First-principles data

polar o-phase (Pca21) HfO2 (001) film with 6 layers of metal ions and vacuum on both sides, c polar, 52 Å² 1×2 cell, 2 × (OH⁻ on the P+ surface, H⁺ on the P− surface), 2 Dy replacing Hf in the outermost cation layer at P−, 1 oxygen vacancy per cell / r2SCAN+rVV10 (remark: not checked against measurements) / mean effective coordination number of Dy: 5.35 / mean bond length of Dy: 2.232 Å / mean Bader charge of Dy: 2.12 e / shortest distance from Dy to Dy: 5.18 Å / shortest distance from Dy to O vacancy: 2.13 Å / mean change in the bond vectors far from the dopants: 0.01 Å